Calculated properties

When barium arsenide (Ba3As2) (P-3m1) is calculated with r²SCAN with spin–orbit coupling, the hole-band spin splitting is 0.00 meV, the valence-band spin-splitting strength α_v is 0.00 eV Å, the conduction-band spin splitting is 0.00 meV and the k-linear conduction-band spin-splitting coefficient is 0.00 eV Å.